BaAg (Cmcm) by r2SCAN → elastic tensor component C<sub>44</sub> 14.5 GPa, elastic tensor component C<sub>55</sub> 12.4 GPa, elastic tensor component C<sub>66</sub> 12.1 GPa
YCo(CN)<sub>6</sub> (P6<sub>3</sub>/mmc) by r2SCAN → valence-band hole effective mass within the ab plane 9.5 m_e, effective hole mass along the crystallographic c axis 2.2 m_e
Sr<sub>3</sub>Mn<sub>2</sub>MoO<sub>9</sub> (P-3m1) by r²SCAN+U → shortest Mo–O distance 1.91 Å, shortest Mn–O distance 1.94 Å, shortest Sr–O distance 2.69 Å
Nb5MoSn2 (P-4m2) by r2SCAN → elastic tensor component C<sub>11</sub> 280 GPa, elastic tensor component C<sub>12</sub> 137 GPa, elastic tensor component C<sub>13</sub> 117 GPa, elastic tensor component C<sub>33</sub> 324 GPa, elastic tensor component C<sub>44</sub> 53.1 GPa, elastic tensor component C<sub>66</sub> 31.9 GPa
Ba<sub>2</sub>BiPtO<sub>6</sub> (Fm-3m) by r2SCAN → ħω_p 3.26 eV, root-mean-square Fermi velocity 3.44 ×10⁵ m/s, ρ<sub>0</sub> × λ 20.5 ×10⁻¹⁶ Ω m², current spin polarization -10 %
MgMnSbO<sub>6</sub> (P-31c) by r²SCAN+U → enthalpy of formation -1.85 eV per atom
RbAg<sub>2</sub>TaCl<sub>8</sub> (P-1) by r²SCAN+rVV10 → Bader volume averaged over Rb sites 27.0 Å³, Bader volume averaged over Ag sites 21.2 Å³, Bader volume averaged over Ta sites 10.8 Å³, Bader volume averaged over Cl sites 28.1 Å³
Rb<sub>2</sub>KIrH<sub>6</sub> (Fm-3m) by r2SCAN → electron DOS mass m<sub>de</sub> 1.3 m_e, effective DOS N<sub>c</sub> (T = 300 K) 3.9e+19 cm⁻³, ΔE to next CB 1.22 eV, energy separation ΔE to the next valence band 0.00 eV